Simulation summary

Calculations on a (11-20)-oriented Mg2Cd3STe4 surface in R3m (8.9 Å slab) with HISS yield an E_vac − E_VBM of 6.25 eV.
With r2SCAN meta-GGA, we obtain for ScUCo3Ge in P6_3mc a ΔE_f of -0.28 eV per atom.
With GGA-PBEsol, we obtain for Ti2CuAl in P2_1/m a theoretical band gap of 0.00 eV.
With PET-MAD-S 1.6 (machine-learned potential), we obtain for Y3Pd3Zn2Cd in Amm2 a transverse acoustic velocity v_T in polycrystalline form of 1.869 km s⁻¹ and a Debye temperature Θ_D from the average sound velocity of 229.9 K.